DFT-r2SCAN gives an O atom (bonded to 2 In and 2 Zn at 1.99 to 2.13 Å) in amorphous InGaZnO4 of low density (5.53 g/cm³) (defect-free, quenched sample 1) (remark: such values missed their lab check; a learned potential made the glass) a quadrupole coupling C_Q of ¹⁷O of 2.42 MHz and a field-gradient asymmetry η of 0.34.
DFT-r2SCAN predicts that an O atom (bonded to 3 In and 1 Zn; 3.70 Å from the defect) at interstitial H (charge +1; as a hydroxyl; nearest metals In at 2.5 Å, In at 2.7 Å, Zn at 2.7 Å, In at 2.9 Å and In at 3.1 Å) in a-In–Ga–Zn–O with cation ratio In:Ga:Zn = 10:1:1 (remark: such values missed their lab check; a learned potential made the glass; the sign means little, as η is near 1) has a quadrupole coupling C_Q of ¹⁷O of -0.62 MHz and a field-gradient asymmetry η of 0.96.